Mo((CH3)3CN)2(N(CH3)2)2 adsorbed on Mo(321) precovered with 3.0 N(CH3)2 per nm², supercell area of 1.67 nm² by rev-vdW-DF2 (remark: the program warned about an electronic state; an adsorbed state may be short-lived) => C–C bond length in the adsorbate 1.54 angstrom, largest Mo-N bond length inside the adsorbate 1.98 angstrom, largest C-N bond length inside the adsorbate 1.45 angstrom
surface reaction Al(CH<sub>3</sub>)<sub>3</sub>* + ZrI<sub>4</sub>* → Al(CH<sub>3</sub>)<sub>3</sub>I* + ZrI<sub>3</sub>* on an Al-terminated (110) slab of D0_23 ZrAl<sub>3</sub> by r2SCAN+rVV10//rev-vdW-DF2 (remark: this method puts whole depositions too far uphill; an adsorbate has partly split) => energy of reaction with all species adsorbed separately 0.97 eV
LaF3(0001), ligand transfer F* + B(NMe2)3 → NMe2* + BF(NMe2)2, which hands NMe2 to a top La atom (originally bonded to 9 F), 1.33 nm² cell by r2SCAN+rVV10 (remark: other bonds change too) => N-La distance of the newly formed bond in the product 2.51 angstrom
aqueous cleavage of the Si-O bond of SiF-O at a corner of the prism Si6O9, on the edge between its two triangles, whose other corners bear H (a cluster model of SiO2) by water (helped by H3PO4), microsolvated by 3 extra waters, 1 mol/L etchant, associative route by ωB97M-V/SMD//B3LYP-D4 (remark: this method missed its lab check) => largest free energy barrier at 25 °C measured from the reactants or any preceding minimum 71.6 kJ/mol, log10 of the reaction rate per bond in 1/s from the Eyring equation at 25 °C with 1 M etchant 0.3, log_10 of the per-bond second-order Eyring rate constant (M⁻¹ s⁻¹) at 25 °C in the dilute limit 0.3
amorphous InGaZnO_x (In/Ga/Zn molar ratio 1/4/1), Ga atom (bonded to 5 O; 3.28 Å from the defect) at an O vacancy holding one H (charge -1; as H on metal; the missing O was bonded to 1 In and 3 Ga; nearest metals Ga at 1.8 Å, Ga at 2.0 Å, In at 2.5 Å, Ga at 2.5 Å and Ga at 3.1 Å) by r2SCAN (remark: not checked against measurements; a learned potential made the glass; metals trap two of the electrons, and in HSE06 such forms are almost never as stable as charge +1; without the cell's charged background, about 0.2 eV higher per unit of positive charge; with the core hole its sign may differ) => initial-state gallium 1s core-electron binding energy minus its mean value in the film without defects 0.19 eV, initial-state ΔBE(Ga 1s) vs. the same atom without the defect 0.12 eV
amorphous In-Zn-O with In:Zn = 2:1, H atom (neighbours In at 1.90 Å (which has 3 O), In at 2.00 Å (5 O); nearest O at 2.80 and 2.85 Å) at an O vacancy holding one H (charge 0; as H on metal; the missing O was bonded to 3 In; nearest metals In at 1.8 Å, In at 2.3 Å, In at 2.3 Å, Zn at 3.1 Å and In at 3.5 Å) by LAK on r2SCAN geometries (remark: a learned potential made the glass; it may ionize in a larger cell; this form is never the stable one in HSE06) => s-orbital spin population in the atom's PAW sphere 0.054 electrons
Co_Sc at the Σ11 (113)[1-10] STGB in L1₂ Al<sub>3</sub>Sc, boundary loaded with 0.9 solute atoms per nm² by r2SCAN (remark: the functionals differ on the solute's moment) => μ(Co solute) 1.12 Bohr magnetons
amorphous Ga-Zn-O with Ga:Zn = 1:1, O atom (bonded to 2 Ga and 1 Zn; 3.19 Å from the defect) at an O vacancy (charge +2; the missing O was bonded to 2 Ga and 1 Zn; nearest metals Ga at 2.0 Å, Ga at 2.4 Å, Zn at 2.7 Å, Ga at 3.5 Å and Ga at 3.7 Å) by r2SCAN (remark: such values missed their lab check; a learned potential made the glass) => ¹⁷O quadrupolar coupling constant C_Q 6.13 MHz, EFG asymmetry parameter η 0.48
Zn at the Σ5 (310)[001] symmetric tilt grain boundary in fcc Ir, substituting for Ir 2.3 Å from the boundary plane, one solute atom per 0.94 nm² by r2SCAN (remark: this method missed its lab check) => segregation energy from substitutional solution in bulk iridium (negative when the solute is bound) 0.01 eV
bare β-Ga<sub>2</sub>O<sub>3</sub> (010) surface, surface O atom (bonded to 2 Ga, and to B of the adsorbate; 0.9 Å above the adsorbate-free surface's top heavy atom) beside reacted B2H6 (split into B2H5 (on O) and H (on Ga)), surface coverage 0.73 nm⁻² by r2SCAN+rVV10 (remark: the surface is metastable, as it has a lower form; other products may be lower) => min. O-Ga bond distance 1.94 angstrom, largest bonded O–Ga distance 2.01 angstrom, O(surface)-B(adsorbate) bond distance 1.39 angstrom
interstitial V in amorphous Si<sub>3</sub>N<sub>4</sub>, charge state +4, E<sub>F</sub> at midgap, averaged over the lowest-energy site of each cell by DD-PBE0 on r2SCAN geometries (remark: not checked against measurements; a learned potential made the glass; charge or spin leaves the guest in some cells; the guest binds to a flaw of the glass in some cells) => formation energy with μ_V set to the energy of an isolated V atom -0.02 eV
ordered Hf<sub>0.5</sub>Zr<sub>0.5</sub>O<sub>2</sub> (space group Pc), nearest-neighbor Mg<sub>Hf</sub>–Vac<sub>O</sub> pair, polar orthorhombic phase, Hf and Zr in alternate (001) planes, charge +1, spin 1/2, on the O site with 2 Hf and 1 Zr at a mean 2.11 Å, about C1 symmetry, nucleus: O with 1 Hf at 2.09 Å and 2 Zr at 2.09 to 2.15 Å, 2.62 Å from the atom with the most spin by r2SCAN on HSE06 geometries (remark: this charge is never the stable one) => oxygen-17 quadrupole coupling constant (QCC) 1.07 MHz, Voronoi spin population of the atom 0.038 electrons
amorphous Si<sub>4</sub>O<sub>5</sub>N<sub>2</sub> network, reaction Si-O + H2 → Si-H + H-O of one molecule with one Si-O bond, at one 1.69 Å bond picked for a low transition state, with the attacked Si bonded to 3 N and 1 O, and the leaving O to 2 Si at an angle of 94° to the bond, at the transition state by r2SCAN+rVV10 (remark: a learned potential made the glass; other bonds change too) => Bader charge on Si at the site of attack 3.06 e, AIM charge on the departing oxygen atom -1.51 e, Bader charge on the attacking H atom of the molecule -0.41 e, Bader charge on the transferred H atom 0.32 e
GaAlAs<sub>2</sub> (P-4m2) containing 1.4×10²¹ Be atoms/cm³ in place of 12.5% of the Ga atoms, ordered alloy, periodic dopants in charge state q = 0, undoped lattice parameters from r2SCAN, w/o SOC by HSE06 on r2SCAN geometries (remark: this method missed its lab check) => calculated dopant-induced band-gap change ΔE<sub>g</sub> between host-derived band edges 0.045 eV
amorphous InGaZnO4 (cooled at 270 K/ps), In atom (neighbours O at 2.05, 2.06, 2.10, 2.21 and 2.22 Å; nearest metal Ga at 3.30 Å; 6.01 Å from the defect) at an O vacancy holding one H (charge 0; as H on metal; the missing O was bonded to 2 In and 1 Ga; nearest metals In at 2.0 Å, In at 2.1 Å, Ga at 2.2 Å, Ga at 3.4 Å and In at 3.5 Å) by LAK on r2SCAN geometries (remark: a learned potential made the glass; the structure isn't a minimum in HSE06; this form is never the stable one in HSE06) => s-orbital spin population in the atom's PAW sphere 0.001 electrons, on-site p spin magnetisation within the PAW radius 0.002 electrons, atomic d spin population ρ<sub>d</sub> within the PAW radius 0.001 electrons
Si(100)-(2×1), with one NH2 and one H on each dimer, and every NH2 on the same side of the row, Al atom (bonded to 3 C, and to N of the surface) of intact adsorbed AlMe3, coverage 0.85 per nm² by HSE06 ΔSCF on r2SCAN+rVV10 geometries (remark: its lab check passed, but had no case like this; its calibration, in a metal, may not carry over) => Al 2p3/2 BE (vs. E<sub>vac</sub> of the adsorbate-free surface, one-point calibration to experiment) 76.16 eV